CaCu₂Al (R3̄m) by OFR2 => heat of formation -0.26 eV per atom
ordered Hf₀.₅Zr₀.₅V₃Ge₂ (Amm2), +2.4% biaxial strain in the (001) plane by HISS (remark: doubtful: the average over energy may be far from the value at the Fermi level itself, and can even change the other way) => density of states within about 0.4 eV of the Fermi energy 0.285 states/eV per atom
Cs₃In₃As₂ (R3̄m), on the lattice of Cs3In3P2 by r2SCAN => mean nearest-neighbour distance 3.202 Å, As-site bond length averaged over the 3 nearest neighbours 2.937 Å
Zr₆RuSi₂ (P6̄2m) by SevenNet-l3i5 (machine-learned potential) => heat of formation -0.60 eV per atom
In3GaPAs3 (P3m1), -0.75% biaxial strain in the (0001) plane by PBE0 => theoretical E_g^dir 1.238 eV
Ag₅PdAl (P1), at 4 GPa by PBEsol => atomic volume 15.6 Å^3/atom
RbLiHgTe2 (I-4m2), on the lattice of CsLiHgTe2 by PET-MAD-S 1.6 (machine-learned potential) => Voigt–Reuss–Hill shear modulus 8.06 GPa, Young's modulus (Voigt–Reuss–Hill average) 20.53 GPa, elastic stiffness constant C11 40.97 GPa, elastic stiffness constant C12 0.26 GPa, elastic stiffness constant C13 6.65 GPa, elastic stiffness constant C33 27.78 GPa
Mg₃Y₂Co₂ (C2/m), +4.5% biaxial strain in the (010) plane by PBEsol => density of states within about 0.2 eV of the Fermi energy 0.820 states/eV per atom, strain energy 11.47 meV per atom, mean in-plane stress σ_∥ (positive = tensile) 1.810 GPa
Ba₂TiGeO₆ (P4/mmm) by SevenNet-0 (machine-learned potential) => elastic stiffness constant C44 116.9 GPa, polycrystalline Poisson's ratio ν (Hill average) 0.240, polycrystalline P-wave velocity 6.664 km/s, polycrystalline transverse sound velocity 3.896 km/s, θ_D^el 549.1 K
LaPdCuZn (R3m), -1% biaxial strain in the (0001) plane by r2SCAN => density of states within about 0.2 eV of the Fermi energy 0.584 states/eV per atom, mean magnitude of the group velocity on the Fermi surface 5.158 10⁵ m/s, strain energy 1.687 meV per atom, mean in-plane stress σ_∥ (positive = tensile) -1.305 GPa
Zr₂GeC MAX phase (P6₃/mmc) by r2SCAN => density of states within about 0.2 eV of the Fermi energy 0.371 states/eV per atom
RhSbS (Pmn2₁), +1.5% uniaxial strain along [100], other dimensions held by r2SCAN => strain energy 2.424 meV per atom, uniaxial tensile stress (negative in compression) 2.841 GPa
Ge₈H₂₆Al₂N₄ (P1̄) by rVV10 (remark: without LO-TO splitting) => maximum zone-center phonon frequency (no LO-TO splitting) 2112 cm-1
ZnAg2SiTe3S (P1) by PBEsol => lowest zone-centre optic mode frequency (negative when imaginary) 24.08 cm-1
Nb3Co2Cu2 (I4/mmm), at 3 GPa by r2SCAN => theoretical electronic band gap 0.00 eV
CrCo₅ (P4/mmm) by mBEEF => magnetic moment 1.32 Bohr magnetons per atom